Calculated properties

We ran ωB97M-V/SMD//B3LYP-D4 with 12 explicit outer waters and a learned potential's vibrations on the aqueous conversion of [In(C5H7NO4)(H2O)3]⁺ (octahedral, singlet, ligand bound by 1 amine N and 2 carboxyl O) to [In(C5H7NO4)(H2O)4]⁺ (pentagonal bipyramidal, singlet, ligand bound by 1 amine N and 2 carboxyl O) (balanced by liquid water; ligand, in any protonation state: L-glutamate) (remark: not checked against measurements; unsure by about 10 kJ/mol) and found that its standard Gibbs energy difference (products − reactants) at 25 °C is 33.0 kJ mol⁻¹.
When the aqueous conversion of [TeO2(OH)4]²⁻ (octahedral, singlet) to [TeO3(OH)2]²⁻ (trigonal bipyramidal, singlet) (equation balanced using liquid H2O) is calculated with r²SCAN-D4/SMD//B3LYP-D4 with no outer waters (remark: not checked against measurements), the standard Gibbs energy difference (products − reactants) at 25 °C is 9.2 kJ mol⁻¹.
When the aqueous conversion of [Cu(C3H4N2)(OH)] (linear, singlet, ligand bound by 1 ring N, protonated at ring N) to [Cu(C3H3N2)(H2O)2] (T-shaped, singlet, ligand bound by 1 ring N) (balanced by liquid water; ligand, in any protonation state: imidazole) is calculated with PBE0-D3(BJ)/SMD//B3LYP-D4 with no outer waters (remark: not checked against measurements), the standard Gibbs energy difference (products − reactants) at 25 °C is 36.8 kJ mol⁻¹.
When the aqueous conversion of [FeCl2(OH)(H2O)]⁻ (distorted tetrahedral, quintet) to [FeCl2(OH)]⁻ (trigonal planar, quintet) (equation balanced using liquid H2O) is calculated with LC-ωPBE-D3(BJ)/SMD//B3LYP-D4 with no outer waters (remark: not checked against measurements), the standard Gibbs energy difference (products − reactants) at 25 °C is 5.9 kJ mol⁻¹.